Simulation summary

According to MACE-MPA-0 (machine-learned potential), TiWSi4 (space group F222) has a B0 of 215 GPa.

According to PET-OMAD-S (machine-learned potential), GaAl3As3Sb (space group Cm, no. 8) has a B0 of 62 GPa.

According to PBE, YScGaAlN4 (space group P2/m, no. 10) has a B0 of 162 GPa.

According to PBEsol, Sc2FeCoO6 (space group R3, no. 146) has a B0 of 205 GPa.

According to PET-MAD-S 1.6 (machine-learned potential), Y2TiAlN4 (space group P-42m, no. 111) has a B0 of 147 GPa.

According to PBE, aluminum arsenide has a B0 of 67 GPa. Experiment gives it a bulk modulus of 77 GPa (zincblende).

At the SevenNet-0 (machine-learned potential) level, Sn6Ge8Si3C3 (space group Pm) shows a B0 of 58 GPa.

At the MACE-MPA-0 (machine-learned potential) level, Al4Ta3NbO16 (space group Immm, no. 71) shows a B0 of 200 GPa.

According to PBEsol, HfCoSi (space group F-43m, no. 216) has a B0 of 166 GPa.

According to PET-OMat-S+D3(BJ) (machine-learned potential), InGa3TeSe3 (space group P3m1, no. 156) has a B0 of 28 GPa.

According to PET-OMat-S (machine-learned potential), Cs2RbGa9 (space group I-4m2, no. 119) has a B0 of 29 GPa.

At the PET-MAD-S 1.6 (machine-learned potential) level, ordered LiMg0.75Cd0.25 (space group R-3m, no. 166) shows a B0 of 29 GPa.